SevenNet-l3i5+D3(BJ) (machine-learned potential) predicts that a 2D sheet of HfZrS2Se2 (Cm) (1 monolayer) has a cleaving energy of 0.42 J m⁻². PBEsol+D3 gives a 2D sheet of SnZnSe2 (R3m) (3-layer-thick film) a cleaving energy of 0.65 J m⁻².